Computed values

Calculations on a (11-20) slab of rhombohedral CuIInP [R3m, #160] (14.5-Å-thick slab) with HSE06+D4 yield an ionization energy of 5.47 eV.
With rSCAN, we obtain for a 2D form of orthorhombic BrGe2P [Pmn21, #31] (2 monolayers) an ionization energy of 5.74 eV.